| compound | space group | theory | result |
|---|---|---|---|
| TiPdZn6 | P4/mmm | r2SCAN | shortest Pd–Zn distance 2.66 angstrom; closest Zn–Zn contact distance 2.66 angstrom; shortest Ti–Zn distance 2.70 angstrom |
| BaRuTaO6 | P312 | r2SCAN | shortest Ru–O distance 1.96 angstrom; shortest Ta–O distance 1.99 angstrom; shortest Ba–O distance 2.70 angstrom |
| C24H18Cl2N2PdS2 | P-1 | r2SCAN+rVV10 | shortest Pd–Cl distance 2.34 angstrom |
| Pd13Pt3 | Amm2 | r2SCAN | closest Pt–Pt contact distance 2.75 angstrom; closest Pd–Pd contact distance 2.76 angstrom |
| Tl2TiGe3O9 | P6_3/m | r2SCAN | shortest Ge–O distance 1.73 angstrom; shortest Ti–O distance 1.96 angstrom; shortest Tl–O distance 2.83 angstrom |
| Cs2LaCeSe4 | P-3m1 | r2SCAN+rVV10 | shortest Ce–Se distance 3.01 angstrom; shortest La–Se distance 3.03 angstrom; shortest Cs–Se distance 3.61 angstrom |
| V3Mn2Ni | P4/mmm | r2SCAN | shortest V–Ni distance 2.54 angstrom; shortest V–Mn distance 2.55 angstrom |
| Sc4PdInGa2 | R-3m | r2SCAN | shortest Sc–Pd distance 2.80 angstrom; shortest Sc–Ga distance 2.84 angstrom; shortest Sc–In distance 2.98 angstrom |